PBEsol ΔSCF on r2SCAN+rVV10 geometries predicts that a surface Co atom (bonded to 9 Co, and to C of the adsorbate; 0.2 Å above the adsorbate-free surface's top heavy atom; one of 2 alike) beside intact adsorbed Mo(CO)6 on bare Co(0001) (coverage 1.19 per nm²) (remark: its lab check passed, but had no case like this; its calibration, in a metal, may not carry over; at best metastable, as a reacted form is lower; about the mean of a spin-split line) has a Co 2p3/2 BE (vs. E$_F$, one-point calibration to experiment) of 778.23 eV. PBEsol ΔSCF on r2SCAN+rVV10 geometries gives a surface Co atom (bonded to 7 Si, and to N of the adsorbate; 0.6 Å below the adsorbate-free surface's top heavy atom) beside intact adsorbed Co(CO)3(NO) on Si-terminated bare CoSi$_2$(111) surface (outermost trilayer Si-Co-Si) (coverage 0.91 per nm²) (remark: its lab check passed, but had no case like this; its calibration, in a metal, may not carry over; at best metastable, as a reacted form is lower) a Co 2p3/2 BE (vs. E$_F$, one-point calibration to experiment) of 778.62 eV.